{"formula": "TiV2", "sg": "#227", "xc": "optB88-vdW", "density of electronic states g(E) within roughly 0.4 eV on either side of the Fermi level [states/eV per atom]": 2.211}
{"formula": "Cu3InO6", "sg": "C2/m", "xc": "MS-B86bl", "density of electronic states g(E) within roughly 0.4 eV on either side of the Fermi level [states/eV per atom]": 0.248, "spin polarisation of the electronic states near the Fermi level [%]": -12.49, "largest atomic spin magnetic moment [Bohr magnetons]": 0.888}